At the r2SCAN+rVV10 with PBEsol's Born charges and ε∞ level, rutile TiO2 (stress-free, space group P42/mnm, the ideal rutile cell's axes a ≤ b, single domain at 0 K and fixed strain) (remark: this method missed its lab check; undoped rutile TiO2 comes out much too soft) shows a ΔD/(ε0 ΔE) along c between E = ±1 MV/cm of 304, an induced polarisation along the c axis at 1 MV/cm of 26.85 μC/cm² and a volumetric capacitive energy density at 1 MV cm⁻¹ along c of 11.30 J/cm³.